At the PW91 level, H4FeMnO4 (P2/m) (remark: not the ground state) shows a highest spin moment of any atom of 4.429 μ_B.
According to r2SCAN, NaAg3C2O6 (P-3m1) (remark: doubtful) has a harmonic mean of the directional hole effective masses of 1.553 m_e.
According to PBE, a Sb atom occupying a Te lattice site (Sb_Te) (next to 2 Cd and 2 Hg) in CdHgSTe (P2) (1 in every 6 substituted) has a lattice parameter a of 7.827 angstrom, a b-axis length of 4.267 angstrom, a lattice parameter c of 10.08 angstrom, a doped-site bond distance d_avg, averaged over the 4 nearest neighbours of 2.869 angstrom and a change in average atomic volume of -0.799 %.
At the vdW-DF level, the ordered Ge0.5Sn0.5O2 (010) surface (Cmmm) (film 10.0 angstroms in thickness) shows an EA of 6.21 eV.
At the PBE+D3(BJ) level, a freestanding sheet of BiSbTe3 (P2/m) (1L) shows a calculated minimum direct band gap of 1.050 eV.
At the PBE level, Ta2AsP (Pc) shows a Debye temperature (elastic) of 399.9 K.
At the HSE06 level, the In3GaAs2Sb2 (010) surface (Cm) (film 6.6 angstroms in thickness) shows a calculated E_gap of 0.84 eV.
According to PBE, the (010) surface of C54 TiGe2 (Fddd) (10.8 Å film) has a vacuum work function of 4.54 eV.